{"compound": "K4Hf5O12", "space_group": "P-3m1", "method": "DFT-PBEsol", "ε_CBM − ε for the electron polaron eigenvalue ε of the polaron equations [eV]": 1.18, "maximum atomic displacement around the self-trapped electron [Å]": 0.150, "rms radius of the self-trapped electron [Å]": 3.0, "energy gain on electron self-trapping from the first-principles polaron equations [eV]": 0.32, "self-trapped hole level depth from the polaron equations [eV]": 1.72, "maximum atomic displacement around the self-trapped hole [Å]": 0.18}